Computed values

the (11-20) Ca2MgO3 surface (#164) (9.7 Å thick layer) was studied in sX-LDA, where its EA equals 1.51 eV.

A free-standing 2D crystal of ZrPtSSe3 was studied in DFT (r2SCAN) (remark: doubtful), where its EA equals 4.84 eV.

Within hybrid DFT (HSE06), the (10-10) Be3N2 surface (#194) (4.9 Å thick layer) is found to have an EA of 1.84 eV.

Within rev-vdW-DF2, a free-standing 2D crystal of bulk Janus 2H-MoSSe (layer count 1) (remark: doubtful) is found to have an EA of 4.59 eV.

the (1 0 0) Cd2HgSe2Te surface (#44) (11.0 Å thick layer) was studied in DFT (PBEsol), where its EA equals 4.47 eV.

Within r2SCAN+D3(BJ), a free-standing 2D crystal of ordered ZrS1.75Se0.25 (#8) (layer count 1) is found to have an EA of 5.26 eV.

The (010) surface of SrCuInSe3 (P21/m) (4.0 Å film) was studied in DFT (r2SCAN), where its EA equals 3.41 eV.

the (1 0 0) orthorhombic LuFeO3 surface (5.5 Å thick layer) was studied in HSE12s, where its EA equals 3.03 eV.

Within hybrid DFT (HSE06), the (10-10) Cs2SnCl6 surface (#164) (12.5 Å thick layer) is found to have an EA of 3.00 eV.

Al(Mo) in a sheet of MoTe2 (substituted fraction x = 1/12) was studied in r2SCAN+D3(BJ)-ATM, where its EA equals 4.78 eV.

A thin film exposing the (11-20) face of MgTi3O6 (roughly 8 angstroms thick, using the ordered phase's crystallographic axes, outermost oxygen atoms replaced by nitrogen) was studied in DFT (r2SCAN), where its EA equals 4.98 eV.

Within DFT (PBEsol), the (1 0 0) LiSrBi surface (#62) (12.1 Å thick layer) is found to have an EA of 3.21 eV.

Within vdW-DF3-opt2, the (101) surface of BaIn2Te4 (P4/nbm) (5.4 Å film) is found to have an EA of 3.75 eV.

the (0 1 0) Cu2SiSe3 surface (#44) (11.5 Å thick layer) was studied in hybrid DFT (HSE06), where its EA equals 4.33 eV.

Within rVV10, a free-standing 2D crystal of VPt3S4Se4 (#6) (layer count 1) (remark: doubtful) is found to have an EA of 5.31 eV.

the (1 0 1) BaAl2Te4 surface (#125) (13.1 Å thick layer) was studied in DFT (PBEsol), where its EA equals 3.67 eV.